When a Si atom (bonded to 2 H and 2 Cl, and to 2 O of the surface) of intact adsorbed SiH2Cl2 on hydroxylated (1̄11) surface of monoclinic ZrO₂ with 4.5 bridging OH groups per nm² (coverage 0.75 per nm²) is calculated with r2SCAN+rVV10 (remark: at best metastable, as a reacted form is lower; a bond of the surface opens), the shortest bond length Si-H is 1.52 Å, the longest bond length Si-H is 1.58 Å, the shortest bond length Si-Cl is 2.14 Å, the longest bond length Si-Cl is 2.37 Å, the shortest bond length Si-O (to the surface) is 1.79 Å and the longest bond length Si-O (to the surface) is 1.80 Å.